Calculated properties

Formula, Space group, Case, Method, Remark, Result
Al/Ru-terminated RuAl(110) with one Al atom 4.2 Å below the surface replaced by W, -, -, RPBE on rescaled rev-vdW-DF2 geometries, the same calculation in rev-vdW-DF2 missed its lab check on pure metals, "ΔE_sub (W from W(s), Al to Al(s)) 0.29 eV"
polar orthorhombic (Pca21) HfO2 with Mg on 3.12% of the cation sites and compensating vacancies on 1.56% of the O sites, -, "(111) film, +1% biaxial strain, Hf31MgO63 SQS cell, single domain, axis 1 = long axis, axis 3 ∥ P (fluorite reference)", DFT-PBEsol, not checked against measurements, "d33,f along the film normal -0.96 pm/V"
fluorinated (-111) surface of monoclinic HfO2 with 18.3 F atoms per nm², -, "F atom (bonded to Hf of the surface) of reacted F2 (split into 2 × F (on Hf)), adsorbed at an areal density of 0.76/nm²", PBEsol ΔSCF on r2SCAN+rVV10 geometries, "its lab check passed, but had no case like this; the surface is metastable, as it has a lower form; other products may be lower", "F 1s binding energy (referenced to the vacuum level of the adsorbate-free surface, calibrated to one measured line) 692.28 eV"
TaSi2, "P6222, hexagonal", "randomly distributed Si vacancies, 5.8 defects per 100 lattice sites, i.e. 9% of the Si sublattice", DFT-PBEsol, -, typical Ta–Ta nearest-neighbor distance 3.18 angstrom; typical shortest Ta–Si distance for each Ta atom 2.58 angstrom; typical Si–Si nearest-neighbor distance 2.54 angstrom
reaction Ir(acac)(CO)* → Ir(acac)* + CO* on Ir(211), -, acac: acetylacetonate, rev-vdW-DF2, -, "r(Ir···C) of the scissile bond in the transition structure 2.36 angstrom; imaginary frequency of the transition state (magnitude, rigid slab) 222 cm⁻¹; q_ads(TS), net Bader charge -0.51 e; zero-point energy correction to the forward activation energy -0.04 eV"
reaction Cu(acac)2* → Cu(acac)* + acac* on Al-terminated θ-CuAl2(001) precovered with 5.5 C2H5 per nm², -, "1.83 nm² cell, acac: acetylacetonate", harmonic transition-state theory on rev-vdW-DF2, "this method missed its lab check on clean surfaces' barriers; the surface itself rearranges; the layer rearranges into a higher form than its reference, and a lower one may exist; getting through the layer probably has a higher barrier; may be too fast, as any rise to the separated fragments isn't counted", decadic logarithm of the reactive sticking coefficient at 300 °C in the absence of blocking by the layer -2.7
amorphous 10:1:1 indium-gallium-zinc oxide, -, "In atom (bonded to 5 O; 3.64 Å from the defect) at an O vacancy holding two H (charge +2; as one H on metal and a hydroxyl; the missing O was bonded to 3 In; nearest metals In at 1.8 Å, In at 2.3 Å, In at 2.3 Å, In at 3.2 Å and In at 3.6 Å)", HSE06 on r2SCAN geometries, "such values missed their lab check, which had only other elements; a learned potential made the glass", indium-115 quadrupolar coupling C_Q -245 MHz
gaseous TaCl4(OEt), -, name: tetrachloro(ethoxo)tantalum, binary-encounter-Bethe (BEB) theory on Hartree-Fock orbitals with an ωB97M-V threshold, not checked against measurements; Hartree-Fock's electronic state may differ from DFT's, total electron-impact ionization cross section at 12 eV 0.137 Å²; total electron-impact ionization cross section at 15 eV 1.79 Å²; total electron-impact ionization cross section at 20 eV 6.83 Å²; total electron-impact ionization cross section at 30 eV 14.0 Å²; total electron-impact ionization cross section at 50 eV 20.2 Å²; total electron-impact ionization cross section at 70 eV 21.6 Å²
gaseous (CF3)2CO⁺, -, "doublet, cation of: hexafluoroacetone", ωB97X-D3(BJ), -, zero-point vibrational energy 0.998 eV
H-passivated 2×1 Si(100) surface with each dimer atom capped by a single H, -, "recoil ejection of H from the surface, individual trajectory of hydrogen recoiling perpendicularly outward from the very top of the slab, initial kinetic energy 3.724 eV, 1 H–Si bond to the surface, 0 K, 1.18 nm² cell", r2SCAN molecular dynamics, -, spin moment inside the atomic spheres of the hydrogen at 2.13 fs 0.00 Bohr magnetons; spin moment inside the atomic spheres of the hydrogen at 4.9 fs 0.00 Bohr magnetons; spin moment inside the atomic spheres of the hydrogen at 9.02 fs 0.32 Bohr magnetons; spin moment inside the atomic spheres of the hydrogen at 14.83 fs 0.36 Bohr magnetons
La2Pd2Pb, "P4/mbm, tetragonal", r2SCAN-optimized geometry, HSE06 + Boltzmann transport with a constant relaxation time, the same calculation in r2SCAN missed its lab check on Hall coefficients for a constant mean free path; the mean Hall coefficient's sign depends on the scattering that is assumed, "ordinary RH at 295 K (H ∥ a, low-field limit, negative if electron-like) 2.85 ×10⁻¹⁰ m³/C; normal Hall coefficient at 295 K in a weak magnetic field parallel to c (negative for n-type conduction) -0.050 ×10⁻¹⁰ m³/C; ordinary ⟨RH⟩ (295 K, B → 0, orientation average) 1.88 ×10⁻¹⁰ m³/C"
InGaZnO4 (R3m) with Al on 25% of the In sites (3.1×10²¹ cm⁻³), -, "crystal with Ga and Zn in separate layers, periodic array of neutral dopants, at the undoped r2SCAN lattice", DFT-r2SCAN, not checked against measurements, average linear lattice strain if the cell were allowed to relax -1.089 %; eigenstrain along the c axis -0.328 %; basal-plane strain upon cell relaxation -1.469 %; dopant lattice expansion coefficient β = (Δa/a)/N -3.55 Å3; theoretical lattice-strain component of ΔEg upon doping 0.107 eV
quartz (SiO2), "P3221, trigonal", interstitial Zn atom, G0W0 from r2SCAN + r2SCAN relaxation energies, a lower state may be missing; an unsure finite-size correction; a charge may not be stable; the host's gap may be too narrow; not converged with the cell's size; not checked against measurements, (2+/+) thermodynamic transition level above the valence band edge 5.86 eV
elementary step CH2CHCH2* → CH2CHCH* + H* at the Co/Si-terminated (100) surface of CoSi, -, -, RPBE//rev-vdW-DF2, "the barrier may be too low, as DFT didn't follow the whole path", Ea from the adsorbed reactant 1.33 eV
zinc-blende AlAs, -, "Ni replacing Al, chemical potentials referenced to the elemental phases", DFT-HSE06, a hybrid suits this metal reservoir poorly; not checked against measurements, "defect formation energy E^f for a mid-gap Fermi level 1.62 eV; preferred defect charge q with the electron chemical potential at mid-gap -1 e; E_f(q = 0, EF = E_VBM) 2.13 eV; E_f(q = -1, EF = E_VBM) 2.67 eV; E_f(q = -2, EF = E_VBM) 4.63 eV"
"aqueous cleavage of the In-O bond of In(OH)2(H2O)-OGa(OH)2(H2O) (a cluster model of an oxide of In, Ga, Zn or Sn, such as IGZO or ITO) by oxalic acid", -, "1 M etchant, 3 more waters treated explicitly, bond from the metal to the incoming group forms first", ωB97M-V/SMD//B3LYP-D4, "this method missed its lab check; the metal has fewer neighbors than in many solids, so may react far more easily than its film; the metal may hold too few waters; ωB97M-V's barriers on metals are below measured ones; forms with a further bridge, which can be much lower, were left out", ΔG‡ component at 25 °C from the electronic energy in vacuum 128.6 kJ mol⁻¹; implicit solvation contribution to the free energy barrier at 25 °C -64.5 kJ mol⁻¹; contribution of the zero-point energy change to the free energy of activation at 25 °C 2.3 kJ mol⁻¹; thermal enthalpy contribution to the Gibbs free energy of activation at 25 °C -4.8 kJ mol⁻¹; contribution of the entropy of activation to ΔG‡ at 25 °C (−TΔS‡) 10.2 kJ mol⁻¹
CuAu-type InGaAs2, -, "Cu replacing Ga, chemically ordered alloy, most stable configuration at every charge state", DFT-HSE06, not checked against measurements, "lowest principal value of the defect elastic dipole, q = -1, Fermi energy at the valence-band maximum (expansion positive) -3.5 eV; P2 (principal elastic dipole components ordered P1 ≤ P2 ≤ P3, positive = expansive), q = -1, EF = E_VBM -1.5 eV; maximum eigenvalue of the elastic dipole tensor Pij for q = -1 and EF = E_VBM (positive = expansive) -1.5 eV"
silicon dangling bond (three carbon neighbors) with added fluorine near the interface between SiO2 and the polar faces of 4H-SiC, -, 0.8 Å into the 4H-SiC from its (0001) silicon-face interface with SiO2 (interface 1), HISS, one site in one model; shallow levels aren't counted; a lower structure may be missing, most stable charge state from the VBM to the CBM of 4H-SiC 0.00 e
inward diffusion of O at the Ru(0001) surface, -, "the most weakly bound atom of an adsorbed layer of 5.2 O atoms/nm² (3 per cell), with the others left on the surface, from its most stable site on the surface to that up to 2.15 Å deep", r2SCAN+rVV10 on rescaled rev-vdW-DF2 geometries, not checked against measurements, overall barrier height excluding zero-point energy 3.91 eV
oxygen interstitial close to the amorphous SiO2/amorphous InGaZnO4 interface, -, "3.0 Å from interface 2 in a-InGaZnO4, coordinated by 1 In and 1 O in the +1 charge state and by 3 In in the -2 charge state", HISS, one site in one model; one charge is only metastable; the glass itself may hold the carrier; includes a wider rearrangement of the stack; the same calculation in HSE06 missed its lab check, 0/-1 trap level above the valence band edge of amorphous InGaZnO4 3.69 eV
amorphous InGaZnO4 (a-InGaZnO4), -, "In atom (with a share of the trapped electrons; neighbours O at 2.14, 2.18 and 2.24 Å; nearest metal Zn at 2.94 Å; 2.59 Å from the defect) at interstitial H (charge -1; as a hydroxyl; nearest metals Zn at 2.4 Å, In at 2.6 Å, In at 2.6 Å, Zn at 2.8 Å and In at 3.2 Å)", DFT-r2SCAN, "not checked against measurements; a learned potential made the glass; it may ionize in a larger cell; metals trap two of the electrons, and in HSE06 such forms are almost never as stable as charge +1; includes a lasting rearrangement of the glass; without the cell's charged background, about 0.2 eV higher per unit of positive charge; with the core hole its sign may differ", initial-state contribution to the In 1s binding energy shift from the average over In atoms in the defect-free film 0.17 eV; change in the atom's initial-state In 1s binding energy on introducing the defect -0.09 eV
V_O + N near the interface of a-Al2O3 on a-InGa3Zn2O8, -, "d_int = 0.4 Å (in a-Al2O3, from interface #2)", DFT-HSE06, one site in one model, "total spin magnetization in charge state +2 1 Bohr magnetons; shortest bond distance from the N atom, to a neighbouring O, charge state +2 1.329 angstrom; Q(N) from IAO analysis, charge state +2 -0.39 e; highest Hirshfeld atomic spin density, on N, q = +2 0.50 Bohr magnetons"
reaction Si(SiCl3)Cl(g) + e⁻ → SiCl(g) + SiCl3⁻(g), -, -, PBE0-D3(BJ)//ωB97X-D3(BJ), not checked against measurements, thermochemical reaction threshold ΔE(0 K) -0.31 eV
isolated H⁰–Fe⁰ atom pair, -, minimum-energy electronic state among those found, scalar-relativistic r2SCAN, -, energy separation of the two lowest-lying electronic configurations found at an internuclear distance of 1.2 Å 0.01 eV; energy separation of the two lowest-lying electronic configurations found at an internuclear distance of 1.3 Å 0.05 eV
Al3Sc(111) slab with one S atom substituted at the Sc site 2.6 Å below its Al/Sc-terminated surface, -, optimized geometry has S off its nominal site, rev-vdW-DF2, -, h_S above the clean-surface top atomic plane -1.68 angstrom; off-center displacement of S 1.34 angstrom; minimum S–Al interatomic distance 2.37 angstrom; minimum S–Sc interatomic distance 2.67 angstrom; q_Bader(S) -1.76 e; maximum host-atom displacement Δr_max 0.41 angstrom
step in which adsorbed MoO2Br2 and adsorbed H react to give adsorbed MoO2Br and adsorbed HBr on Mo(110), -, -, harmonic transition-state theory on rev-vdW-DF2, "this method missed its lab check on barriers; only an estimate, as no saddle converged", "log10 of the forward rate constant in s⁻¹ at 200 °C, per site at unit coverages -11.1; log10 of the forward rate constant in s⁻¹ at 300 °C, per site at unit coverages -6.6; log10 of the forward rate constant in s⁻¹ at 400 °C, per site at unit coverages -3.4"
CH2NH adsorbed on Si-terminated MnP-type RhSi(011) (axes b < a < c), -, -, rev-vdW-DF2, -, "d(C_ads–Si_surf), shortest 1.96 angstrom; d(N_ads–Si_surf), shortest 1.83 angstrom; d(N_ads–Rh_surf), shortest 2.24 angstrom; C–H bond length in the adsorbate 1.10 angstrom; C–N bond length in the adsorbate 1.51 angstrom; N–H bond length in the adsorbate 1.02 angstrom"
GaP, "F-43m, cubic", "beryllium on the gallium site at the undissociated screw dislocation, Burgers vector 1/2⟨110⟩, line along ⟨110⟩, core structure: glide set, reconstructed with a double period, one defect per 15.4 Å of line", HSE06 on r2SCAN geometries, the same calculation in r2SCAN missed its lab check in Si, "defect–dislocation binding energy at EF = EV + 0.4 eV, positive for attraction 1.13 eV; defect–dislocation binding energy at EF = EV + 1.74 eV, positive for attraction 0.10 eV"
amorphous 3:1:2 indium-gallium-zinc oxide, -, "O atom (bonded to 1 In, 1 Ga and 2 Zn at 1.90 to 2.17 Å), quenched sample no. 2, free of defects", LAK on r2SCAN geometries, such values missed their lab check; a learned potential made the glass, electric quadrupole coupling constant C_Q of the O-17 nucleus -2.90 MHz
4H-SiC, -, "Cu replacing Si, 4H, Si(h) site, neutral charge state, 3 unpaired electrons, directionally averaged", PBEsol (partly with r2SCAN force constants) + T-matrix and Boltzmann transport, "the same calculation in r2SCAN missed its lab check; leaves out scattering by the defect's spin or reorientation; from a small supercell, whose images affect the defect strongly", critical defect density nc for a 10% loss of lattice thermal conductivity (LTC) at 300 K 2.4e+18 cm^-3; critical defect density nc for a 50% loss of lattice thermal conductivity (LTC) at 300 K 6.5e+19 cm^-3
amorphous 1:1:4 indium-gallium-zinc oxide, -, "Zn atom (neighbours O at 1.94, 1.96 and 2.09 Å; H at 1.75 Å; nearest metal In at 3.02 Å; 1.75 Å from the defect) at an O vacancy holding one H (charge +1; as H on metal; the missing O was bonded to 1 In and 2 Zn; nearest metals Zn at 1.8 Å, In at 2.0 Å, Zn at 3.0 Å, Zn at 3.1 Å and Ga at 3.1 Å)", r2SCAN ΔSCF, "not checked against measurements; a learned potential made the glass; without the cell's charged background, about 0.2 eV higher per unit of positive charge", Zn 2p core-level binding energy shift relative to the Zn average in the defect-free film 0.34 eV
wurtzite Al0.67Sc0.33N with Y on 8.33% of the cation sites, -, "(0001) film at +1% biaxial strain, one quasi-random Al28Sc16Y4N48 cell", DFT (LDA), not checked against measurements, "ε⊥(0) relative to c at fixed strain 10.57; static dielectric constant parallel to c at constant strain, ε∥^S 16.04"